Calculated properties

a (110)-oriented β-LiGaO2 surface (LiO termination above Li, from the bulk band edges) was studied in r²SCAN, where its electron affinity equals 3.2 eV.
Within HSE06, a (0001)-oriented ordered WSe1.5S0.5 surface (P-6m2) (S termination above W, from the bulk band edges) is found to have an electron affinity of 4.4 eV.
Within r2SCAN+rVV10, a (100)-oriented BaGa2Sb2 surface (Pnma) (Sb termination above Ga, from the bulk band edges) is found to have an electron affinity of 4.4 eV.
a (001)-oriented (H3O)CdCl3 surface (Pnma) (Cl termination above Cl and Cd, from the bulk band edges) was studied in r2SCAN+rVV10, where its electron affinity equals 3.8 eV.
Within HSE06, a (0001)-oriented surface of antarcticite (CaCl2·6H2O) (3 H termination above 3 O, from the bulk band edges) is found to have an electron affinity of 1.8 eV.
Within HSE06, a (110)-oriented LiSiB6 surface (Cmce) (B termination above B and LiSiB4, from the bulk band edges) is found to have an electron affinity of 2.8 eV.
The (101) surface of Sr3Ga2O6 (I4/mmm) (ending in GaO over O, from the bulk band edges) was studied in HSE06, where its electron affinity equals 2.6 eV.
Within r2SCAN+rVV10, a (010)-oriented ordered Mg0.5Cd0.5Te surface (Pmn2_1) (MgTe termination above MgTe, from the bulk band edges) is found to have an electron affinity of 3.8 eV.
a (010)-oriented Mg2ZnS3 surface (Cc) (MgZnS2 termination above Mg2S2, from the bulk band edges) was studied in r²SCAN, where its electron affinity equals 3.1 eV.
The (110) surface of Cu2AlBSe4 (I-4) (ending in Se over CuAl, from the bulk band edges) was studied in HSE06, where its electron affinity equals 3.2 eV.
Within r2SCAN+rVV10, a (001)-oriented RbNaS surface (P4/nmm) (Rb termination above S, from the bulk band edges) is found to have an electron affinity of 0.1 eV.
Within HSE06, a (100)-oriented SrCu2(SeO3)2Cl2 surface (P2_1) (O termination above SrSeCl, from the bulk band edges) is found to have an electron affinity of 4.5 eV.
Within r2SCAN+U, a (331)-oriented fluorite-type CoF2 surface (F termination above Co, from the bulk band edges) is found to have an electron affinity of 2.5 eV.
The (110) surface of Y3ScO6 (Ia-3) (ending in YO2 over Sc2O2, from the bulk band edges) was studied in r²SCAN, where its electron affinity equals 1.4 eV.
The (311) surface of half-Heusler ErAuSn (F-43m) (ending in half a plane of Au over Sn, from the bulk band edges) was studied in HSE06 (remark: 4f levels left out), where its electron affinity equals 3.8 eV.
Within r2SCAN+rVV10, a (100)-oriented CsSCN surface (Pnma) (S termination above CsC, from the bulk band edges) is found to have an electron affinity of 1.2 eV.
a (010)-oriented ordered ZnTe0.8S0.2 surface (Imm2) (Zn termination above Te, Te, Zn and ZnS, from the bulk band edges) was studied in HSE06, where its electron affinity equals 3.5 eV.
a (010)-oriented Hg(OH)F surface (P2_12_12_1) (OF termination above Hg2H2, from the bulk band edges) was studied in HSE06, where its electron affinity equals 4.8 eV.
a (110)-oriented Sr2ZnN2 surface (I4/mmm) (Sr2ZnN2 termination above Sr2ZnN2, from the bulk band edges) was studied in HSE06, where its electron affinity equals 1.9 eV.
A (001)-oriented surface of Zr2(PO4)2(SeO4) (Cc) (ZrO termination above O, from the bulk band edges) was studied in r²SCAN, where its electron affinity equals 4.1 eV.
Within HSE06, the (010) surface of Ca2MgSb2 (Cmc21) (ending in Ca over Sb, from the bulk band edges) is found to have an electron affinity of 1.9 eV.
a (-111)-oriented FeNbF6 surface (P-1) (F termination above 2 F, from the bulk band edges) was studied in HSE06, where its electron affinity equals 4.1 eV.
Within HSE06, the (10-1) surface of Na2PdO3 (C2/m) (ending in O over Na2PdO, from the bulk band edges) is found to have an electron affinity of 3.0 eV.
Within r2SCAN+rVV10, the (101) surface of Cu2GaAlTe4 (I-42m) (ending in half a plane of Ga over Te, from the bulk band edges) is found to have an electron affinity of 4.6 eV.
Within HSE06, a (001)-oriented Ga2SnSe4 surface (Cccm) (a half layer of Sn termination above Se, from the bulk band edges) is found to have an electron affinity of 3.4 eV.
Within HSE06, a (100)-oriented C12H12BN8Tl surface (P-1) (Tl termination above H, from the bulk band edges) is found to have an electron affinity of 0.9 eV.
a (012)-oriented C9H10AgNO2 surface (P2_1) (H (out of CNH3) termination above CH2 (out of Ag2C3H2), a half layer of C, 2 C, CH3 (out of CH4), CH, 2 H (out of CH2), O, 2 H, CNH2 (out of CNH3) and CH, from the bulk band edges) was studied in r2SCAN+rVV10, where its electron affinity equals 1.7 eV.
Within HSE06, a (110)-oriented BaCoF4 surface (Cc) (F termination above Ba and F, from the bulk band edges) is found to have an electron affinity of 0.4 eV.
a (10-10)-oriented SrMoAsO6 surface (P312) (2 O termination above Sr, from the bulk band edges) was studied in HSE06, where its electron affinity equals 2.4 eV.
Within r²SCAN, the (001) surface of Ba2ZnF6 (Cmce) (ending in half a plane of F over F, from the bulk band edges) is found to have an electron affinity of 1.5 eV.
Within HSE06, a (011)-oriented Cs(NH3)OH surface (P2_1/c) (H (out of NH2O) termination above NHO (out of NH2O) and CsH, from the bulk band edges) is found to have an electron affinity of -0.3 eV.
Within HSE06, a (31-1)-oriented Ba2SrMoO6 surface (C2/m) (O termination above O and O, from the bulk band edges) is found to have an electron affinity of 2.9 eV.